Relaxed structures from a DFT study of a neutral Bi atom on Si's site in clean Si(001)-2×1, with its top layer of Ge

They can include metastable forms and reference structures, such as a clean host or a free molecule. Learned potentials proposed many of the starting structures, and made any amorphous part.

A slab (BiGe16H32Si207, net moment 1 μB), relaxed in r2SCAN+rVV10 with the first 64 atoms held:
256
Lattice="15.3748 0 0 0 15.3748 0 0 0 32.5" pbc="T T F"
H 1.133 1.922 6
H 2.711 1.922 6
H 4.977 1.922 6
H 6.554 1.922 6
H 8.82 1.922 6
H 10.398 1.922 6
H 12.664 1.922 6
H 14.242 1.922 6
H 1.133 5.766 6
H 2.711 5.766 6
H 4.977 5.766 6
H 6.554 5.766 6
H 8.82 5.766 6
H 10.398 5.766 6
H 12.664 5.766 6
H 14.242 5.766 6
H 1.133 9.609 6
H 2.711 9.609 6
H 4.977 9.609 6
H 6.554 9.609 6
H 8.82 9.609 6
H 10.398 9.609 6
H 12.664 9.609 6
H 14.242 9.609 6
H 1.133 13.453 6
H 2.711 13.453 6
H 4.977 13.453 6
H 6.554 13.453 6
H 8.82 13.453 6
H 10.398 13.453 6
H 12.664 13.453 6
H 14.242 13.453 6
Si 0 1.922 6.968
Si 3.844 1.922 6.968
Si 7.687 1.922 6.968
Si 11.531 1.922 6.968
Si 0 5.766 6.968
Si 3.844 5.766 6.968
Si 7.687 5.766 6.968
Si 11.531 5.766 6.968
Si 0 9.609 6.968
Si 3.844 9.609 6.968
Si 7.687 9.609 6.968
Si 11.531 9.609 6.968
Si 0 13.453 6.968
Si 3.844 13.453 6.968
Si 7.687 13.453 6.968
Si 11.531 13.453 6.968
Si 0 0 8.327
Si 3.844 0 8.327
Si 7.687 0 8.327
Si 11.531 0 8.327
Si 0 3.844 8.327
Si 3.844 3.844 8.327
Si 7.687 3.844 8.327
Si 11.531 3.844 8.327
Si 0 7.687 8.327
Si 3.844 7.687 8.327
Si 7.687 7.687 8.327
Si 11.531 7.687 8.327
Si 0 11.531 8.327
Si 3.844 11.531 8.327
Si 7.687 11.531 8.327
Si 11.531 11.531 8.327
Si 1.922 0 9.682
Si 5.766 0 9.687
Si 9.609 0 9.682
Si 13.453 0.001 9.686
Si 1.922 3.844 9.682
Si 5.765 3.844 9.687
Si 9.609 3.844 9.682
Si 13.453 3.844 9.687
Si 1.922 7.687 9.682
Si 5.766 7.687 9.687
Si 9.609 7.687 9.682
Si 13.453 7.687 9.687
Si 1.922 11.531 9.682
Si 5.765 11.531 9.687
Si 9.609 11.531 9.682
Si 13.453 11.53 9.686
Si 1.922 1.922 11.038
Si 5.766 1.922 11.047
Si 9.61 1.922 11.038
Si 13.453 1.923 11.049
Si 1.922 5.765 11.038
Si 5.766 5.765 11.048
Si 9.61 5.765 11.038
Si 13.453 5.765 11.048
Si 1.921 9.609 11.038
Si 5.766 9.609 11.047
Si 9.61 9.609 11.038
Si 13.453 9.608 11.048
Si 1.922 13.453 11.037
Si 5.766 13.453 11.046
Si 9.61 13.453 11.038
Si 13.453 13.453 11.043
Si 0.006 1.922 12.403
Si 3.838 1.922 12.401
Si 7.693 1.921 12.402
Si 11.525 1.923 12.403
Si 0.006 5.765 12.402
Si 3.838 5.765 12.401
Si 7.693 5.765 12.402
Si 11.526 5.765 12.402
Si 0.006 9.608 12.403
Si 3.838 9.609 12.401
Si 7.693 9.609 12.402
Si 11.525 9.609 12.403
Si 0.003 13.453 12.398
Si 3.838 13.454 12.4
Si 7.693 13.453 12.401
Si 11.528 13.454 12.398
Si 3.833 0.001 13.76
Si 7.694 -0.001 13.761
Si 11.522 -0.001 13.759
Si 0.011 3.844 13.763
Si 3.837 3.843 13.76
Si 7.701 3.843 13.761
Si 11.526 3.845 13.763
Si 0.006 7.686 13.762
Si 3.831 7.687 13.76
Si 7.694 7.687 13.761
Si 11.519 7.687 13.762
Si 0.008 11.533 13.758
Si 3.837 11.532 13.758
Si 7.699 11.531 13.76
Si 11.528 11.534 13.758
Si 0.005 15.373 13.759
Si 5.762 0 15.102
Si 13.451 0.001 15.102
Si 1.926 3.843 15.14
Si 5.77 3.841 15.099
Si 9.613 3.843 15.141
Si 13.457 3.843 15.105
Si 1.919 7.687 15.14
Si 5.761 7.688 15.1
Si 9.605 7.687 15.14
Si 13.449 7.686 15.103
Si 1.923 11.537 15.132
Si 5.767 11.533 15.098
Si 9.616 11.537 15.133
Si 13.456 11.531 15.103
Si 1.918 15.37 15.134
Si 9.608 15.371 15.135
Si 5.768 5.764 16.448
Si 5.764 9.611 16.45
Si 1.916 1.915 16.499
Si 5.77 1.922 16.455
Si 9.62 1.916 16.5
Si 13.454 1.922 16.458
Si 1.921 5.764 16.51
Si 9.611 5.765 16.511
Si 13.452 5.766 16.456
Si 1.912 9.617 16.496
Si 9.618 9.616 16.496
Si 13.449 9.607 16.455
Si 1.925 13.453 16.507
Si 5.765 13.452 16.454
Si 9.607 13.454 16.507
Si 13.452 13.455 16.453
Si 3.865 1.905 17.827
Si 7.674 1.909 17.831
Si 11.561 1.918 17.844
Si 15.35 1.924 17.844
Si 3.878 5.763 17.837
Si 7.656 5.763 17.839
Si 11.559 5.766 17.846
Si 15.347 5.763 17.843
Si 3.86 9.624 17.824
Si 7.668 9.628 17.822
Si 11.556 9.604 17.844
Si 15.345 9.611 17.838
Si 3.874 13.452 17.845
Si 7.656 13.453 17.842
Si 11.557 13.458 17.837
Si 15.35 13.456 17.835
Si 15.347 -0.001 19.199
Si 3.848 3.828 19.18
Si 7.667 3.831 19.189
Si 11.561 3.843 19.201
Si 15.311 3.845 19.208
Si 3.872 7.701 19.177
Si 7.691 7.706 19.169
Si 11.582 7.684 19.212
Si 15.338 7.688 19.196
Si 3.873 11.53 19.208
Si 7.626 11.534 19.206
Si 11.555 11.535 19.189
Si 15.313 11.535 19.193
Si 3.911 15.372 19.209
Si 7.666 15.371 19.206
Si 11.586 15.372 19.206
Si 9.626 0.009 20.484
Si 1.9 3.838 20.483
Si 9.609 3.842 20.495
Si 1.928 7.688 20.475
Si 9.62 7.682 20.495
Si 5.788 7.862 20.539
Si 1.898 11.531 20.467
Si 9.592 11.536 20.465
Si 1.943 15.372 20.467
Si 13.475 0 20.644
Si 5.751 3.67 20.557
Si 13.428 11.542 20.63
Si 13.429 3.841 20.655
Si 13.472 7.684 20.651
Si 5.746 11.545 20.663
Si 5.795 15.359 20.659
Si 1.918 1.914 21.817
Si 9.642 1.924 21.829
Si 1.879 5.767 21.82
Si 9.692 5.761 21.837
Si 1.916 9.609 21.81
Si 9.619 9.619 21.805
Si 1.923 13.451 21.81
Si 9.61 13.452 21.811
Si 13.431 1.913 22.039
Si 13.439 5.764 22.048
Si 13.451 9.625 22.013
Si 13.448 13.454 22.034
Si 5.795 1.876 22.086
Si 5.776 9.644 22.081
Si 5.778 13.453 22.057
Bi 5.817 5.773 22.184
Si 3.759 1.799 23.32
Si 11.45 1.845 23.318
Si 0.055 2.033 23.296
Si 7.816 2.058 23.339
Si 0.041 5.628 23.318
Si 11.482 5.85 23.342
Si 3.748 9.483 23.32
Si 11.471 9.511 23.293
Si 7.806 9.712 23.331
Si 0.06 9.752 23.292
Si 0.072 13.322 23.302
Si 7.777 13.314 23.324
Si 3.771 13.59 23.309
Si 11.457 13.596 23.311
Si 3.524 5.915 23.507
Si 8.086 5.564 23.564
Ge 0.867 7.7 24.139
Ge 2.898 11.546 24.116
Ge 10.6 11.549 24.12
Ge 0.93 15.368 24.122
Ge 8.665 15.362 24.111
Ge 2.806 3.784 24.217
Ge 8.78 7.723 24.213
Ge 10.824 3.839 24.464
Ge 3.31 -0.001 24.925
Ge 11.031 0.021 24.901
Ge 0.418 3.811 24.935
Ge 11.156 7.718 24.908
Ge 0.52 11.532 24.915
Ge 8.225 11.521 24.936
Ge 3.215 7.779 25.03
Ge 8.346 3.721 25.098

A slab (BiGe16H32Si207, net moment 1 μB), relaxed in r2SCAN+rVV10 with the first 64 atoms held:
256
Lattice="15.3748 0 0 0 15.3748 0 0 0 32.5" pbc="T T F"
H 1.133 1.922 6
H 2.711 1.922 6
H 4.977 1.922 6
H 6.554 1.922 6
H 8.82 1.922 6
H 10.398 1.922 6
H 12.664 1.922 6
H 14.242 1.922 6
H 1.133 5.766 6
H 2.711 5.766 6
H 4.977 5.766 6
H 6.554 5.766 6
H 8.82 5.766 6
H 10.398 5.766 6
H 12.664 5.766 6
H 14.242 5.766 6
H 1.133 9.609 6
H 2.711 9.609 6
H 4.977 9.609 6
H 6.554 9.609 6
H 8.82 9.609 6
H 10.398 9.609 6
H 12.664 9.609 6
H 14.242 9.609 6
H 1.133 13.453 6
H 2.711 13.453 6
H 4.977 13.453 6
H 6.554 13.453 6
H 8.82 13.453 6
H 10.398 13.453 6
H 12.664 13.453 6
H 14.242 13.453 6
Si 0 1.922 6.968
Si 3.844 1.922 6.968
Si 7.687 1.922 6.968
Si 11.531 1.922 6.968
Si 0 5.766 6.968
Si 3.844 5.766 6.968
Si 7.687 5.766 6.968
Si 11.531 5.766 6.968
Si 0 9.609 6.968
Si 3.844 9.609 6.968
Si 7.687 9.609 6.968
Si 11.531 9.609 6.968
Si 0 13.453 6.968
Si 3.844 13.453 6.968
Si 7.687 13.453 6.968
Si 11.531 13.453 6.968
Si 0 0 8.327
Si 3.844 0 8.327
Si 7.687 0 8.327
Si 11.531 0 8.327
Si 0 3.844 8.327
Si 3.844 3.844 8.327
Si 7.687 3.844 8.327
Si 11.531 3.844 8.327
Si 0 7.687 8.327
Si 3.844 7.687 8.327
Si 7.687 7.687 8.327
Si 11.531 7.687 8.327
Si 0 11.531 8.327
Si 3.844 11.531 8.327
Si 7.687 11.531 8.327
Si 11.531 11.531 8.327
Si 1.922 0 9.682
Si 5.766 0 9.687
Si 9.609 0 9.682
Si 13.453 0.001 9.686
Si 1.922 3.844 9.682
Si 5.765 3.844 9.687
Si 9.609 3.844 9.682
Si 13.453 3.844 9.687
Si 1.922 7.687 9.682
Si 5.766 7.687 9.687
Si 9.609 7.687 9.682
Si 13.453 7.687 9.687
Si 1.922 11.531 9.682
Si 5.765 11.531 9.687
Si 9.609 11.531 9.682
Si 13.453 11.53 9.686
Si 1.922 1.922 11.038
Si 5.766 1.922 11.048
Si 9.609 1.922 11.039
Si 13.453 1.922 11.049
Si 1.922 5.766 11.038
Si 5.766 5.766 11.048
Si 9.609 5.766 11.038
Si 13.453 5.766 11.048
Si 1.922 9.609 11.038
Si 5.766 9.609 11.048
Si 9.609 9.609 11.038
Si 13.453 9.609 11.048
Si 1.922 13.453 11.038
Si 5.766 13.453 11.047
Si 9.609 13.453 11.038
Si 13.453 13.453 11.044
Si 0.007 1.922 12.402
Si 3.838 1.922 12.401
Si 7.693 1.921 12.402
Si 11.525 1.922 12.403
Si 0.006 5.766 12.401
Si 3.838 5.766 12.402
Si 7.693 5.766 12.402
Si 11.525 5.766 12.402
Si 0.006 9.609 12.402
Si 3.838 9.61 12.401
Si 7.693 9.609 12.402
Si 11.525 9.609 12.403
Si 0.004 13.453 12.398
Si 3.839 13.453 12.401
Si 7.692 13.452 12.401
Si 11.528 13.453 12.398
Si 3.833 0 13.76
Si 7.693 -0.001 13.761
Si 0.012 3.844 13.761
Si 3.837 3.844 13.761
Si 7.7 3.843 13.761
Si 11.525 3.845 13.762
Si 0.006 7.687 13.761
Si 3.832 7.688 13.761
Si 7.693 7.687 13.762
Si 11.518 7.687 13.762
Si 0.01 11.532 13.758
Si 3.838 11.531 13.76
Si 7.699 11.531 13.761
Si 11.527 11.534 13.759
Si 0.005 15.372 13.758
Si 11.522 15.373 13.759
Si 13.451 0 15.101
Si 1.926 3.844 15.14
Si 5.769 3.843 15.1
Si 9.612 3.844 15.14
Si 13.458 3.844 15.102
Si 1.918 7.688 15.14
Si 5.761 7.69 15.102
Si 9.605 7.688 15.141
Si 13.449 7.688 15.101
Si 1.924 11.535 15.134
Si 5.769 11.531 15.103
Si 9.615 11.536 15.134
Si 13.457 11.531 15.101
Si 1.917 15.369 15.134
Si 5.761 15.373 15.102
Si 9.608 15.369 15.134
Si 1.915 1.915 16.497
Si 5.768 1.922 16.451
Si 9.618 1.915 16.497
Si 13.453 1.922 16.454
Si 1.922 5.766 16.51
Si 5.768 5.765 16.45
Si 9.608 5.766 16.51
Si 13.452 5.766 16.452
Si 1.915 9.616 16.5
Si 5.767 9.61 16.456
Si 9.614 9.616 16.499
Si 13.45 9.609 16.453
Si 1.926 13.452 16.508
Si 5.765 13.451 16.457
Si 9.606 13.452 16.508
Si 13.452 13.453 16.452
Si 3.863 1.907 17.825
Si 7.671 1.91 17.826
Si 11.561 1.921 17.84
Si 15.348 1.921 17.84
Si 3.877 5.768 17.839
Si 7.654 5.767 17.844
Si 11.559 5.767 17.84
Si 15.346 5.766 17.841
Si 3.862 9.622 17.831
Si 7.67 9.623 17.833
Si 11.557 9.611 17.841
Si 15.344 9.612 17.838
Si 3.874 13.45 17.847
Si 7.656 13.448 17.846
Si 11.557 13.453 17.836
Si 15.349 13.452 17.834
Si 3.909 -0.001 19.206
Si 7.66 -0.001 19.2
Si 3.848 3.831 19.177
Si 7.661 3.829 19.184
Si 11.552 3.845 19.197
Si 15.312 3.844 19.201
Si 3.885 7.701 19.187
Si 7.693 7.701 19.187
Si 11.586 7.688 19.198
Si 15.346 7.689 19.198
Si 3.876 11.529 19.214
Si 7.626 11.53 19.215
Si 11.545 11.536 19.197
Si 15.31 11.534 19.197
Si 11.589 15.372 19.196
Si 15.346 15.371 19.196
Si 1.899 3.84 20.478
Si 9.6 3.853 20.495
Si 1.935 7.692 20.477
Si 9.643 7.691 20.494
Si 1.896 11.53 20.467
Si 9.587 11.52 20.485
Si 1.941 15.371 20.465
Si 9.627 15.373 20.466
Si 5.747 3.683 20.556
Si 13.426 3.84 20.641
Si 13.47 7.693 20.64
Si 5.791 7.858 20.57
Si 13.421 11.542 20.632
Si 13.472 15.365 20.639
Si 5.745 11.532 20.673
Si 5.791 15.36 20.658
Si 1.912 1.915 21.811
Si 9.613 1.916 21.807
Si 1.882 5.767 21.816
Si 9.628 5.771 21.84
Si 1.919 9.612 21.818
Si 9.561 9.606 21.83
Si 1.918 13.452 21.809
Si 9.602 13.456 21.811
Si 13.44 1.911 22.022
Si 13.46 5.768 22.026
Si 13.449 9.622 22.016
Si 5.771 13.452 22.049
Si 13.436 13.45 22.043
Si 5.778 1.883 22.076
Si 5.811 9.647 22.112
Bi 5.852 5.764 22.214
Si 3.748 1.798 23.321
Si 11.455 1.771 23.297
Si 0.053 2.031 23.296
Si 7.795 2.065 23.33
Si 0.048 5.635 23.316
Si 11.497 5.821 23.317
Si 3.762 9.48 23.318
Si 11.454 9.57 23.277
Si 0.057 9.756 23.297
Si 0.065 13.32 23.301
Si 7.763 13.314 23.322
Si 3.766 13.584 23.305
Si 11.438 13.583 23.315
Si 7.82 9.562 23.387
Si 3.537 5.917 23.497
Si 8.121 5.816 23.621
Ge 0.872 7.708 24.143
Ge 2.901 11.536 24.117
Ge 10.526 11.562 24.148
Ge 0.927 15.365 24.12
Ge 8.628 15.366 24.118
Ge 2.799 3.791 24.203
Ge 10.618 3.797 24.173
Ge 10.678 7.708 24.555
Ge 11.008 -0.001 24.923
Ge 0.413 3.814 24.929
Ge 0.52 11.536 24.918
Ge 8.158 11.484 24.895
Ge 3.306 15.369 24.924
Ge 8.28 3.81 25.008
Ge 3.222 7.776 25.026
Ge 8.174 7.772 25.054

A slab (BiGe16H32Si207, net moment 1 μB), relaxed in r2SCAN+rVV10 with the first 64 atoms held:
256
Lattice="15.3748 0 0 0 15.3748 0 0 0 32.5" pbc="T T F"
H 1.133 1.922 6
H 2.711 1.922 6
H 4.977 1.922 6
H 6.554 1.922 6
H 8.82 1.922 6
H 10.398 1.922 6
H 12.664 1.922 6
H 14.242 1.922 6
H 1.133 5.766 6
H 2.711 5.766 6
H 4.977 5.766 6
H 6.554 5.766 6
H 8.82 5.766 6
H 10.398 5.766 6
H 12.664 5.766 6
H 14.242 5.766 6
H 1.133 9.609 6
H 2.711 9.609 6
H 4.977 9.609 6
H 6.554 9.609 6
H 8.82 9.609 6
H 10.398 9.609 6
H 12.664 9.609 6
H 14.242 9.609 6
H 1.133 13.453 6
H 2.711 13.453 6
H 4.977 13.453 6
H 6.554 13.453 6
H 8.82 13.453 6
H 10.398 13.453 6
H 12.664 13.453 6
H 14.242 13.453 6
Si 0 1.922 6.968
Si 3.844 1.922 6.968
Si 7.687 1.922 6.968
Si 11.531 1.922 6.968
Si 0 5.766 6.968
Si 3.844 5.766 6.968
Si 7.687 5.766 6.968
Si 11.531 5.766 6.968
Si 0 9.609 6.968
Si 3.844 9.609 6.968
Si 7.687 9.609 6.968
Si 11.531 9.609 6.968
Si 0 13.453 6.968
Si 3.844 13.453 6.968
Si 7.687 13.453 6.968
Si 11.531 13.453 6.968
Si 0 0 8.327
Si 3.844 0 8.327
Si 7.687 0 8.327
Si 11.531 0 8.327
Si 0 3.844 8.327
Si 3.844 3.844 8.327
Si 7.687 3.844 8.327
Si 11.531 3.844 8.327
Si 0 7.687 8.327
Si 3.844 7.687 8.327
Si 7.687 7.687 8.327
Si 11.531 7.687 8.327
Si 0 11.531 8.327
Si 3.844 11.531 8.327
Si 7.687 11.531 8.327
Si 11.531 11.531 8.327
Si 1.922 0 9.682
Si 5.766 0 9.687
Si 9.609 0 9.682
Si 13.453 0 9.683
Si 1.922 3.843 9.682
Si 5.765 3.843 9.687
Si 9.609 3.843 9.682
Si 13.453 3.843 9.687
Si 1.922 7.687 9.682
Si 5.766 7.687 9.687
Si 9.609 7.687 9.682
Si 13.453 7.687 9.687
Si 1.922 11.532 9.682
Si 5.765 11.532 9.687
Si 9.609 11.532 9.682
Si 13.453 11.532 9.687
Si 1.922 1.921 11.038
Si 5.766 1.921 11.048
Si 9.609 1.921 11.039
Si 13.453 1.918 11.044
Si 1.921 5.765 11.038
Si 5.766 5.765 11.048
Si 9.61 5.765 11.038
Si 13.453 5.766 11.047
Si 1.921 9.609 11.038
Si 5.766 9.609 11.048
Si 9.61 9.61 11.038
Si 13.453 9.609 11.047
Si 1.922 13.453 11.038
Si 5.766 13.454 11.048
Si 9.609 13.454 11.039
Si 13.453 13.456 11.044
Si 0.004 1.918 12.399
Si 3.839 1.92 12.403
Si 7.692 1.919 12.403
Si 11.527 1.917 12.399
Si 0.005 5.765 12.401
Si 3.837 5.765 12.402
Si 7.693 5.764 12.402
Si 11.526 5.765 12.402
Si 0.005 9.609 12.401
Si 3.838 9.61 12.401
Si 7.693 9.61 12.402
Si 11.526 9.61 12.402
Si 0.004 13.457 12.399
Si 3.839 13.455 12.402
Si 7.692 13.455 12.403
Si 11.527 13.458 12.399
Si 0.008 0 13.764
Si 3.833 0 13.765
Si 7.693 0 13.766
Si 11.518 0 13.766
Si 0.005 3.839 13.755
Si 3.837 3.843 13.761
Si 7.7 3.842 13.76
Si 11.531 3.839 13.755
Si 0.004 7.687 13.761
Si 3.829 7.688 13.76
Si 7.696 7.687 13.76
Si 11.52 7.688 13.761
Si 0.005 11.535 13.755
Si 3.837 11.533 13.76
Si 7.7 11.532 13.761
Si 11.531 11.537 13.755
Si 1.921 0 15.145
Si 5.762 0 15.109
Si 9.604 0 15.147
Si 13.451 0 15.103
Si 1.917 3.832 15.128
Si 5.769 3.84 15.101
Si 9.621 3.831 15.129
Si 13.456 3.842 15.104
Si 1.917 7.687 15.139
Si 5.761 7.687 15.097
Si 9.606 7.687 15.14
Si 13.449 7.687 15.105
Si 1.917 11.543 15.128
Si 5.769 11.535 15.102
Si 9.621 11.544 15.129
Si 13.456 11.532 15.104
Si 5.767 5.766 16.448
Si 5.767 9.609 16.448
Si 1.923 1.922 16.513
Si 5.767 1.924 16.461
Si 9.609 1.922 16.514
Si 13.454 1.92 16.455
Si 1.902 5.751 16.49
Si 9.628 5.751 16.49
Si 13.449 5.766 16.456
Si 1.902 9.624 16.49
Si 9.628 9.624 16.49
Si 13.449 9.609 16.457
Si 1.923 13.453 16.513
Si 5.767 13.451 16.461
Si 9.609 13.453 16.515
Si 13.454 13.454 16.454
Si 3.874 1.921 17.849
Si 11.561 1.921 17.842
Si 15.347 1.923 17.843
Si 3.854 5.726 17.81
Si 7.676 5.725 17.813
Si 15.341 5.762 17.845
Si 3.854 9.648 17.81
Si 7.677 9.65 17.813
Si 15.341 9.612 17.845
Si 3.874 13.453 17.849
Si 11.562 13.453 17.842
Si 15.347 13.452 17.843
Si 7.657 1.925 17.852
Si 11.56 5.766 17.851
Si 11.56 9.608 17.851
Si 7.657 13.45 17.852
Si 3.727 7.687 19.075
Si 7.857 7.688 19.07
Si 3.91 0 19.213
Si 7.661 0 19.209
Si 11.59 0 19.2
Si 15.347 0 19.2
Si 3.867 3.839 19.222
Si 7.638 3.84 19.229
Si 11.557 3.84 19.201
Si 15.305 3.842 19.206
Si 11.604 7.687 19.219
Si 15.318 7.687 19.203
Si 3.868 11.536 19.222
Si 7.638 11.535 19.229
Si 11.558 11.535 19.201
Si 15.305 11.532 19.206
Si 1.942 0 20.471
Si 9.63 0 20.472
Si 1.891 3.841 20.477
Si 9.604 3.848 20.491
Si 1.89 7.687 20.49
Si 9.671 7.687 20.525
Si 1.892 11.534 20.477
Si 9.604 11.527 20.491
Si 13.474 0 20.642
Si 5.791 0.001 20.664
Si 5.744 3.801 20.672
Si 13.424 3.846 20.653
Bi 5.801 7.688 20.727
Si 13.472 7.688 20.665
Si 13.424 11.529 20.653
Si 5.744 11.575 20.672
Si 1.916 1.919 21.817
Si 9.611 1.917 21.814
Si 1.922 5.758 21.825
Si 1.923 9.617 21.824
Si 9.58 9.623 21.85
Si 1.917 13.455 21.818
Si 9.612 13.457 21.815
Si 9.579 5.752 21.85
Si 13.439 1.917 22.034
Si 13.44 13.458 22.035
Si 5.773 1.898 22.074
Si 13.43 5.762 22.052
Si 13.43 9.614 22.051
Si 5.774 13.478 22.074
Si 5.779 5.534 22.276
Si 5.78 9.842 22.276
Si 3.754 1.794 23.325
Si 11.451 1.791 23.313
Si 0.058 2.041 23.303
Si 7.782 2.051 23.332
Si 0.061 5.637 23.312
Si 11.436 5.908 23.334
Si 11.436 9.467 23.334
Si 0.062 9.734 23.311
Si 0.059 13.33 23.304
Si 7.783 13.322 23.332
Si 3.755 13.584 23.327
Si 11.452 13.584 23.313
Si 7.83 5.656 23.418
Si 3.723 5.864 23.383
Si 3.723 9.513 23.381
Si 7.831 9.719 23.419
Ge 8.646 -0.001 24.124
Ge 10.603 3.842 24.129
Ge 0.916 7.685 24.143
Ge 10.603 11.533 24.131
Ge 0.926 15.373 24.127
Ge 2.842 3.813 24.171
Ge 2.843 11.565 24.171
Ge 8.45 7.687 24.51
Ge 3.301 0.002 24.934
Ge 11.02 0 24.929
Ge 0.461 3.83 24.925
Ge 0.462 11.541 24.925
Ge 8.256 3.814 24.966
Ge 3.296 7.689 24.971
Ge 10.971 7.688 24.952
Ge 8.256 11.56 24.968
